First-principles data

crystal & system & theory & remark & unrelaxed trap level (-1 → -2, initial-state geometry) above the valence band top of amorphous InGa$_{3}$Zn$_{2}$O$_{8}$ [eV] & E$_{rel}$ (q: -1 → -2, after the vertical transition) [eV] & unrelaxed trap level (-2 → -1, initial-state geometry) above the valence band top of amorphous InGa$_{3}$Zn$_{2}$O$_{8}$ [eV] & E$_{rel}$ (q: -2 → -1, after the vertical transition) [eV] & mass-weighted distortion ΔQ (-1/-2) [amu^½ Å] \\
\hline
O interstitial near the amorphous Al$_{2}$O$_{3}$/amorphous InGa$_{3}$Zn$_{2}$O$_{8}$ interface & depth 0.2 Å in a-Al$_{2}$O$_{3}$ from interface 1, q = +1: 1 Ga and 1 O neighbours, q = -2: 2 Ga and 1 Zn neighbours & HSE06 & one site in one model; a metastable level; its depth differs with its charge; this method missed its lab check; includes rebonding & 3.85 & 1.99 & 0.29 & 1.56 & 13.9 \\